{"formula": "InSb3SeTe5", "sg": "Cm", "xc": "LDA", "formation energy [eV per atom]": -0.11}